First-principles data

gaseous Ru(tmm)(CO)3, 10 Pa in 100 Pa of N2, tmm: trimethylenemethane by unimolecular rate theory on PBE0-D3(BJ) (remark: the same calculation in ωB97M-V missed its lab check on main-group rates) → log10 of the upper limit to the total single-step unimolecular decomposition rate in s⁻¹ at 100 °C -9.0, log10 of the upper limit to the total single-step unimolecular decomposition rate in s⁻¹ at 200 °C -3.2, log10 of the upper limit to the total single-step unimolecular decomposition rate in s⁻¹ at 300 °C 0.6, log10 of the upper limit to the total single-step unimolecular decomposition rate in s⁻¹ at 400 °C 3.3, temperature at which the upper bound on the total single-step unimolecular decomposition rate constant reaches 0.01 s⁻¹ 225 °C
amorphous Al2O3 with 7.2 OH/nm², MoCl5 adsorbed on a full inhibitor layer of isopropanol (bound by iPrOH + OH* → C3H7O* + H2O; 3.6 per nm²), less one molecule per cell,, 1.11 nm² surface unit cell by transition-state theory on rev-vdW-DF2//r²SCAN+rVV10 (remark: not checked against measurements; one patch of a glass that a learned potential made; the slab has a lower form; with estimated vibrations) → log10 of the rate coefficient for molecular desorption in s⁻¹ at 250 °C 12.7
Si(100)-p(2×2) (clean, buckled dimers), S atom (in OS; bonded to O, and to Si of the surface) of reacted SOCl2 (split into OS (on Si) and 2 × Cl (on Si)), surface coverage 0.85 nm⁻² by HSE06 ΔSCF on r²SCAN+rVV10 geometries (remark: not checked against measurements; other products may be lower; less sure, as electrons probably drifted into a level that the hole pulls down) → S 2p3/2 XPS peak shift on the binding-energy scale (zero at S bonded to O and 2 Cl in gas-phase SOCl2) -6.75 eV
non-crystalline Ga-Zn oxide of metal composition Ga:Zn = 5:1, Ga atom (neighbours O at 1.76, 1.84 and 1.86 Å; H at 1.62 Å; nearest metal Ga at 2.95 Å; 1.62 Å from the defect) at an O vacancy holding one H (charge +1; as H on metal; the missing O was bonded to 3 Ga; nearest metals Ga at 1.7 Å, Ga at 1.8 Å, Ga at 2.2 Å, Ga at 3.5 Å and Ga at 3.5 Å) by r²SCAN ΔSCF (remark: not checked against measurements; a learned potential made the glass; without the cell's charged background, about 0.2 eV higher per unit of positive charge) → Ga 2p core-level binding energy shift relative to the Ga average in the defect-free film 0.19 eV
tetragonal (P42/nmc) HfO2 with Sr on 3.12% of the cation sites and compensating vacancies on 1.56% of the O sites, clamped to the polar phase's (111) plane at +3% biaxial strain, in its own lowest orientation, one quasi-random Hf31SrO63 cell by r²SCAN+rVV10 (remark: this method missed its lab check; the tetragonal cell is distorted, and is tetragonal only on average) → mean strain-clamped static permittivity, electronic plus ionic 25.0, zero-frequency out-of-plane permittivity, strain-clamped, with the fourfold axis roughly 55° from the film normal 21.2, lowest principal low-frequency permittivity at constant strain, electronic plus ionic 20.2, intermediate principal low-frequency dielectric constant at constant strain, ionic plus electronic 25.1, highest principal static k value at fixed strain 29.7
zinc-blende GaAs (F-43m), I_As center, defects of charge +2 at 1 × 10²⁰ cm⁻³, no scattering by free electrons or holes by HSE06 (partly with r²SCAN force constants) + T-matrix and Boltzmann transport (remark: the same calculation in r2SCAN missed its lab check on dopants that give free carriers; the defect's scattering is probably a little low) → κL at 200 K 33.3 W/m-K, κL at 400 K 19.5 W/m-K, κL at 600 K 13.9 W/m-K
diamond (C), Os_C center, charge-state-specific ground-state geometry by r2SCAN → charge-state +1 relaxation volume, Fermi level pinned to the valence band edge 14.2 Å^3, relaxation volume ΔV_rel of the +1 charge state, Fermi energy at the conduction band edge 15.0 Å^3, (dE_f/dε_∥)_min over orientations, (001) biaxial strain, tension positive, q = +1, EF = E_VBM -738 meV/%, maximum dE_f/dε over defect orientations for biaxial tensile strain in the (001) plane, q = +1, EF at the VBM -658 meV/%, strain sensitivity of the defect formation energy under [110] uniaxial tensile stress, signed minimum over orientations (q = +1, Fermi level at VBM) -364 meV/%, upper limit over orientations of the formation energy vs. tensile strain slope, uniaxial stress along [110], charge +1, Fermi energy at the valence band edge -325 meV/%
non-crystalline In-Zn oxide of metal composition In:Zn = 1:1, Zn atom (bonded to 4 O; 3.29 Å from the defect) at interstitial H (charge -1; as a hydroxyl; nearest metals In at 2.3 Å, In at 2.7 Å, Zn at 2.8 Å, In at 2.8 Å and Zn at 3.0 Å) by r2SCAN (remark: not checked against measurements; a learned potential made the glass; it may ionize in a larger cell; metals trap two of the electrons, and in HSE06 such forms are almost never as stable as charge +1; includes a lasting rearrangement of the glass; without the cell's charged background, about 0.2 eV higher per unit of positive charge; with the core hole its sign may differ) → initial-state ΔBE(Zn 1s) vs. the Zn mean in the defect-free film -0.28 eV, initial-state Zn 1s core-level binding energy shift relative to the same atom in the defect-free structure 0.13 eV
the reaction ScBr3* + AlH2* → AlH2Br* + ScBr2* on Al/Sc-terminated Al3Sc(111) by RPBE//rev-vdW-DF2 (remark: this method puts whole depositions too far uphill) → reaction energy with each species adsorbed separately 0.97 eV
polar orthorhombic (Pca21) ZrO2 with Ca on 3.12% of the cation sites, compensating vacancies on 1.56% of the O sites and uncompensated vacancies on 3.12% of the O sites, stress-free, one quasi-random Zr31CaO61 cell, single domain, axis 1 the long one and 3 along the polarization as counted from fluorite by LDA (remark: not checked against measurements) → piezoelectric stress constant e33 -2.16 C/m2, piezoelectric stress constant e31 -0.50 C/m2, piezoelectric stress constant e32 -1.59 C/m2, piezoelectric stress constant e15 -0.02 C/m2, piezoelectric stress constant e24 0.76 C/m2
dissociative attachment process e + SiF2I2 → F⁻ + SiFI2 in the gas phase by CCSD(T)//ωB97X-D3(BJ) (remark: not checked against measurements) → reaction threshold energy from thermochemistry at 0 K 3.15 eV
W5Si3 (I4/mcm), antisite disorder, long-range order parameter 0.76, where 1 is ordered and 0 random by r²SCAN on PBEsol geometries → g(EF), electronic density of states per atom at the Fermi level 0.50 states/(eV atom), excess energy per atom over the defect-free crystal 0.149 eV atom⁻¹
gas-phase reaction [SbBr3]2 → 2 SbBr3 by PBE0-D3(BJ) (remark: not checked against measurements; the dimer is a loose pair) → enthalpy of dissociation at 298 K 31.1 kJ/mol, ΔS_rxn at 298 K and 1 bar 159 J/(mol K)
pristine anatase TiO2(101), ordered monolayer of the thiol C11H24S (R-SH → RS* + H*, R = undecyl, H* on a surface anion), packing density 3.45 molecules/nm², 2 per supercell by optB88-vdW on rev-vdW-DF2 geometries (remark: this kind of calculation missed its lab check; such changes were mostly too negative; protons moved, so the layer isn't quite the equation's product) → change in work function after coating, taken as the vacuum-level step with band bending neglected -1.10 eV
reaction Ni(iPr-amd)2* → Ni(CH3CH(CH3)NC(CH2)NCH(CH3)CH3)(iPr-amd)* + H* on Ni/Si-terminated NiSi(111), iPr-amd: N,N'-diisopropylacetamidinate by rev-vdW-DF2 (remark: this method puts whole depositions too far uphill) → reaction energy with each species adsorbed separately -1.17 eV
hydroxylated m-HfO2(-111), OH_t = 2.3 nm⁻² and OH_br = 2.3 nm⁻² (t = terminal, br = bridging), reaction O-H* + SiMe3(NMe2) → O-SiMe3* + HNMe2 (first ligand exchange), surface cell area 1.31 nm² by ωB97M-V//r²SCAN+rVV10 (remark: r2SCAN+rVV10 missed its lab check on barriers; other bonds change too; the barrier may be largely the molecule's release from another site) → energy barrier measured from the adsorbed state 0.77 eV, ETS relative to separated reactants -0.56 eV, reverse activation energy from the adsorbed products 1.04 eV, overall energy barrier including desorption (largest rise from any state to a later one) 0.77 eV